r2SCAN+U run on Ca2CuWO6 (P-1) finished: largest atomic moment = 0.72 μB, magnetisation = 0.00 T, lead of parallel spins over the best other order = -10 meV per magnetic atom
r2SCAN+U run on nickel bromate (Pa-3) (remark: the magnetic order is undecided) finished: largest atomic moment = 1.71 μB, magnetisation = 0.17 T, lead of parallel spins over the best other order = 0.0 meV per magnetic atom
revTPSS run on CaMn2Al2 (I4/mmm) finished: largest atomic moment = 3.16 μB, magnetisation = 0.00 T, size of the spin polarisation at Fermi level = 0.00 %, lead of parallel spins over the best other order = -44 meV per magnetic atom
r2SCAN run on Fe2NiSi6 (Immm) finished: largest atomic moment = 0.53 μB, magnetisation = 0.00 T, size of the spin polarisation at Fermi level = 0.00 %, lead of parallel spins over the best other order = -6.9 meV per magnetic atom
r2SCAN+U run on La5Co3NbO13 (P21) (remark: the magnetic order is undecided) finished: largest atomic moment = 2.56 μB, magnetisation = 0.00 T, lead of parallel spins over the best other order = -51 meV per magnetic atom
r2SCAN+rVV10 run on Rb8Ge4Sb4O3S13I4 (P1) finished: largest atomic moment = 0.23 μB, magnetisation = 0.00 T, lead of parallel spins over the best other order = -2 meV per magnetic atom
r2SCAN run on Fe4Ni3 (P-1) finished: largest atomic moment = 2.93 μB, magnetisation = 1.98 T, size of the spin polarisation at Fermi level = 60 %, lead of parallel spins over the best other order = 53 meV per magnetic atom
r2SCAN run on TaFe2Ru9Ga6 (P-31m) finished: largest atomic moment = 3.11 μB, magnetisation = 0.00 T, size of the spin polarisation at Fermi level = 0.00 %, lead of parallel spins over the best other order = -40 meV per magnetic atom